{"compound": "MoF6 → SiCl4 → H2 thermal ALD cycle for MoSi2 on Si-terminated hex-MoSi2(10-11)", "system": "doses: 10 Pa for 2 s then 100 Pa for 10 s then 100 Pa for 10 s, with 5 s purges", "method": "a mean-field microkinetic model on RPBE//rev-vdW-DF2 (worse than guessing on published processes)", "remark": "this model missed its lab check; saturation is unsure, as dense layers rebuild the surface; no growth of MoSi2; that may be false, as this functional puts deposition too far uphill", "net growth per cycle (GPC) of Mo at 100 °C [atoms/nm²]": 0.00, "net growth per cycle (GPC) of Si at 100 °C [atoms/nm²]": -0.0083, "net growth per cycle (GPC) of Mo at 200 °C [atoms/nm²]": 0.00, "net growth per cycle (GPC) of Si at 200 °C [atoms/nm²]": 0.00, "net growth per cycle (GPC) of Mo at 300 °C [atoms/nm²]": 0.00, "net growth per cycle (GPC) of Si at 300 °C [atoms/nm²]": 0.00}
{"compound": "reaction Ni(iPr-dad)2(g) + 2 SiH3N(CH3)2(g) → NiSi2(s) + 2 iPr-dad(g) + 2 CH3CN(g) + 6 H2(g)", "system": "iPr-dad: 1,4-diisopropyl-1,4-diazabutadiene", "method": "optB88-vdW//rev-vdW-DF2", "remark": "this method missed its lab check, putting depositions too far uphill", "electronic energy of reaction [eV]": 3.29, "Gibbs free energy change at 200 °C for gaseous reactants and products each at 1 bar [eV]": -2.22, "Gibbs free energy change at 300 °C for gaseous reactants and products each at 1 bar [eV]": -3.17, "Gibbs free energy change at 400 °C for gaseous reactants and products each at 1 bar [eV]": -4.13}
{"compound": "indium replacing one host atom in the outermost plane of the ruthenium (10-11) surface", "method": "rev-vdW-DF2", "remark": "this method missed its lab check on pure metals", "energy change on replacing one ruthenium atom with indium drawn from gaseous InH3 less 3/2 H2, the removed atom going to solid ruthenium [eV]": -3.58, "segregation energy relative to the equivalent site 4.4 Å below the surface (negative if this site is favored) [eV]": -2.57}
{"compound": "hydroxylated (-111) face of monoclinic-phase HfO2 bearing 2.3 terminal and 2.3 bridging OH groups per square nanometer", "system": "intact adsorbed CH2F2, surface concentration Γ = 0.76 nm⁻²", "method": "r2SCAN on r2SCAN+rVV10 geometries", "ΔE_vac (adsorbate-covered minus adsorbate-free surface) [eV]": -0.20}
{"compound": "3C-SiC", "system": "carbon-on-silicon antisite complexed with a carbon-on-silicon antisite (C_Si–C_Si), 3C polytype, charge +1, Cs symmetry, atom: the defect's C with the longer distance to its nearest C, with 4 C as neighbours", "method": "r2SCAN", "Einstein wavenumber ν̃_E in the stiffest direction with the remaining atoms held fixed [1/cm]": 775, "middle principal Einstein frequency of the atom with the rest of the lattice held fixed [1/cm]": 693, "Einstein wavenumber along the softest principal axis (all other atoms fixed) [1/cm]": 625}
{"compound": "homogeneous gas-phase protolytic reaction between SiHCl2I and HI producing SiHClI2 and HCl", "method": "PBE0-D3(BJ)//ωB97X-D3(BJ)", "enthalpy change of the reaction at 298 K [kJ mol⁻¹]": 12.3}
{"compound": "amorphous In-Ga-O with In:Ga = 1:5", "system": "O atom (neighbours Ga at 1.94 Å (which has 3 O), Ga at 1.94 Å (5 O), In at 2.12 Å (6 O); 3.54 Å from the defect) at an O vacancy (charge 0; the missing O was bonded to 3 Ga; nearest metals Ga at 1.9 Å, Ga at 2.2 Å, Ga at 2.4 Å, Ga at 2.6 Å and Ga at 3.9 Å)", "method": "LAK on r2SCAN geometries", "remark": "such values missed their lab check; a learned potential made the glass", "electric quadrupole coupling constant C_Q of the O-17 nucleus [MHz]": 3.08, "electric field gradient asymmetry parameter": 0.68}
{"compound": "monoclinic Ga2O3", "system": "zinc-for-gallium substitution complexed with a magnesium-for-gallium substitution (Zn_Ga–Mg_Ga), charge 0, spin 1, on the Ga site with 4 O at a mean 1.84 Å and the Ga site with 6 O at a mean 2.00 Å, about C1 symmetry, nucleus: O with 3 Ga at 1.87 to 2.00 Å, 3.97 Å from the atom with the most spin", "method": "HSE06", "remark": "the ground state is unsure", "a_iso(¹⁷O) [MHz]": -23.5, "uniaxial hyperfine constant b of the oxygen-17 nucleus (A∥ = a + 2b) [MHz]": -17.6, "¹⁷O NQCC [MHz]": 1.79, "asymmetry parameter η": 0.10, "Voronoi spin population of the atom [electrons]": 0.205, "spin-up minus spin-down s occupation in the atom's PAW sphere [electrons]": 0.007}
{"compound": "amorphous multicomponent oxide with In, Ga and Zn cations in a mole ratio of 10:1:1", "system": "O atom (bonded to 4 In; 3.90 Å from the defect) at interstitial H (charge -1; as a hydroxyl; nearest metals In at 2.4 Å, In at 2.5 Å, In at 2.7 Å, In at 2.9 Å and Ga at 3.2 Å)", "method": "r2SCAN", "remark": "not checked against measurements; a learned potential made the glass; it may ionize in a larger cell; metals trap two of the electrons, and in HSE06 such forms are almost never as stable as charge +1; includes a lasting rearrangement of the glass; without the cell's charged background, about 0.2 eV higher per unit of positive charge; with the core hole its sign may differ", "initial-state ΔBE(O 1s) vs. the O mean in the defect-free film [eV]": 0.39, "change in the atom's initial-state O 1s binding energy on introducing the defect [eV]": -0.09}
{"compound": "reactant complex of the gas-phase oxidative addition Rh(C2H4)Cp + HF → RhH(C2H4)CpF", "system": "in the singlet electronic state", "method": "ωB97X-D3(BJ)", "ΔS(298 K, 1 bar) relative to separated reactants [J/(mol K)]": -113.6, "Hirshfeld charge of the first reactant fragment [e]": -0.08}
{"compound": "a Ge vacancy near the interface of SiO2 on Si0.75Ge0.25(001) strained to Si", "system": "2.1 Å into the Si0.75Ge0.25 from interface 1, at a site bonded to 1 Ge + 3 Si", "method": "TASK", "remark": "one site in one model; the defect moves or rebonds away from this site; includes a wider rearrangement of the stack; its rebonding leaves an atom further out short of a bond; the same calculation in HSE06 missed its lab check", "Hubbard U of the defect level, U_eff, with q = 0 as the middle charge state [eV]": 0.57, "Hubbard U of the defect level, U_eff, with q = -1 as the middle charge state [eV]": 0.54}
{"compound": "Si dangling bond (backed by three C) with added NH2 near the interface of SiO2 on the polar faces of 4H-SiC (model 3)", "system": "0.7 Å deep in 4H-SiC, interface 1, Si-face (0001) 4H-SiC/SiO2", "method": "HISS", "remark": "one site in one model; the site was built around H, so may be tight; a lower structure may be missing; its depth differs with its charge; not checked against measurements", "BE relative to a free NH2 radical (positive = bound), charge state 0 initial and final [eV]": 4.52, "binding energy (positive if bound) relative to a free NH2 radical (Fermi level at the VBM of 4H-SiC) [eV]": 2.70, "binding energy (positive if bound) relative to a free NH2 radical (Fermi level at mid-gap of 4H-SiC) [eV]": 4.52, "binding energy (positive if bound) relative to a free NH2 radical (Fermi level at the CBM of 4H-SiC) [eV]": 4.16}
{"compound": "the aqueous cleavage of the Ga-O bond of Ga(OH)2(H2O)-OZn(OH)(H2O)2 (a cluster model of an oxide of In, Ga, Zn or Sn, such as IGZO or ITO) by HCl", "system": "3 further explicit waters, etchant at 1 mol/L, its parts already together, a path on which the metal first binds the new group", "method": "ωB97M-V/SMD//B3LYP-D4", "remark": "this method missed its lab check; the metal has fewer neighbors than in many solids, so may react far more easily than its film; the metal may hold too few waters; ωB97M-V's barriers on metals are below measured ones; forms with a further bridge, which can be much lower, were left out", "largest free energy barrier at 25 °C measured from the reactants or any preceding minimum [kJ mol⁻¹]": 51.7, "log10(k_Eyring/s⁻¹) per bond at 25 °C with 1 mol/L pre-associated etchant": 3.7}
{"compound": "diamond-cubic Ge", "space_group": "Fd-3m, No. 227", "system": "sulfur substitutional complexed with a bismuth substitutional (S_Ge–Bi_Ge), experimental lattice parameters, charge state -1, Cs symmetry", "method": "PBEsol", "average S–Ge bond length (2 bonds of the defect S, 64-site supercell, single k-point) [angstrom]": 2.308}
{"compound": "cubic Mo", "space_group": "Im-3m, No. 229", "system": "Cu_Mo-O_i pair, supercell, N_sites = 108", "method": "PBEsol on rescaled r2SCAN geometries", "remark": "not checked against measurements; the interaction reaches far, so further shells and periodic images may matter; only an order of magnitude, with no vibrational entropy", "log10 of the equilibrium association constant K = [XY]/([X][Y]) in dilute solution at 100 °C (pair and free-solute concentrations per host atom)": 13.9, "log10 of the equilibrium association constant K = [XY]/([X][Y]) in dilute solution at 400 °C (pair and free-solute concentrations per host atom)": 7.9}
{"compound": "the gas-phase protolysis SiCl3F + HF → SiCl2F2 + HCl", "method": "ωB97M-V//ωB97X-D3(BJ)", "remark": "this method missed its lab check on activation energies", "ΔH‡(298 K) relative to separated reactants on the singlet surface [kJ mol⁻¹]": 110.7}
{"compound": "the gas-phase dissociative ionization e⁻ + MoMeCl5 → MoMeCl4⁺ (rearranged) + Cl + 2 e⁻", "method": "CCSD(T)//ωB97X-D3(BJ)", "remark": "not checked against measurements; some of this molecule's thresholds have a large triples correction", "thermochemical onset at 0 K [eV]": 9.56}
{"compound": "the gas-phase ligand exchange Ti(CH3)Cl3 + SiH3N(CH3)2 → Ti(N(CH3)2)(CH3)Cl2 + SiH3Cl", "method": "r2SCAN-D4//ωB97X-D3(BJ)", "remark": "not checked against measurements", "ΔH‡(298 K) relative to separated reactants on the singlet surface [kJ mol⁻¹]": 32.3}
{"compound": "amorphous In-Zn oxide (In:Zn = 1:1)", "system": "O atom (bonded to 3 In and 1 Zn; 2.95 Å from the defect) at interstitial H (charge -1; as H on metal; nearest metals Zn at 1.6 Å, In at 2.0 Å, In at 2.7 Å, Zn at 2.7 Å and Zn at 2.8 Å)", "method": "r2SCAN", "remark": "not checked against measurements; a learned potential made the glass; usually not the lowest form at this charge; includes a lasting rearrangement of the glass; without the cell's charged background, about 0.2 eV higher per unit of positive charge; with the core hole its sign may differ", "initial-state ΔBE(O 1s) vs. the O mean in the defect-free film [eV]": 0.18, "change in the atom's initial-state O 1s binding energy on introducing the defect [eV]": 0.11}
{"compound": "TiN(111), with a full layer of NH in the places of the next N", "system": "O atom (in CH3O3S, which has no bond to the surface; bonded to S; accepting an H bond from N; one of 3 alike) of reacted MeSO3H (split into CH3O3S (with no bond to the surface) and H (on N)), coverage 1.08 per nm²", "method": "r2SCAN+rVV10", "remark": "an idealized termination; other products may be lower", "O-S bond distance [angstrom]": 1.47, "H···A contact length of the accepted hydrogen bond (D = N) [angstrom]": 1.95, "vertical position with respect to the top non-H surface atom prior to adsorption [angstrom]": 2.7}
{"compound": "thermally driven ALD of NiAl on (100)-oriented, Al-terminated NiAl with the pulse sequence Ni(MeNC(Me)NMe)2 → Al(CH3)3", "system": "doses: 10 Pa for 2 s then 100 Pa for 10 s, with 5 s purges, Me-amd: N,N'-dimethylacetamidinate", "method": "a mean-field microkinetic model on optB88-vdW//rev-vdW-DF2 (worse than guessing on published processes)", "remark": "this model missed its lab check; growth from the precursor alone may be false; the precursor already loosens a ligand as it lands; the model has no sink for the precursor's carbon, so any that stays limits growth; the cycles deposit an excess of the co-reactant's metal, with solid C favoured; the co-reactant alone keeps depositing its own metal", "net growth per cycle (GPC) of Al at 400 °C [atoms/nm²]": 2.8, "net growth per cycle (GPC) of Ni at 400 °C [atoms/nm²]": 0.00}
{"compound": "single Mo adatom on Al(111) with Ru in a quarter of its top layer", "method": "r2SCAN+rVV10", "remark": "this method missed its lab check on metal adatoms; the adatom is metastable, as it's lower once it enters or rearranges the surface; the adatom is partly embedded, or the surface buckles under it; functionals disagree on its spin; the added element's arrangement is assumed", "adsorption energy relative to the free atom (negative = bound) [eV]": -3.975}
{"compound": "bixbyite In2O3", "system": "nitrogen-for-oxygen substitution complexed with a magnesium-for-indium substitution (N_O–Mg_In), lowest-energy structure taken separately for each charge", "method": "DD-r2SCAN", "remark": "the supercell may bias an open shell's anisotropy; not checked against measurements", "min eig(P_ij), elastic dipole tensor, q = +2, E_F − E_VBM = 0 (positive for expansion) [eV]": 1.3, "middle eigenvalue of the elastic dipole tensor, charge state +2, E_F at the valence band maximum (positive for lattice expansion) [eV]": 5.2, "maximum eigenvalue of the elastic dipole tensor P_ij for q = +2 and E_F = E_VBM (positive = expansive) [eV]": 7.9}
{"compound": "GaF3(01-12) at its fivefold site", "system": "reaction Ga* + 3 F* + 2 Hdmae(g) → Ga vacancy + GaF(dmae)2(g) + 2 HF(g) (dmae = 2-dimethylaminoethoxide) at a top Ga atom (originally bonded to 5 F), 2.01 nm² surface cell", "method": "HSE06-D3(BJ)//r2SCAN+rVV10", "remark": "r2SCAN+rVV10 missed its lab check on which materials etch", "ΔE_rxn per atom removed (overall reaction) [eV]": 2.95}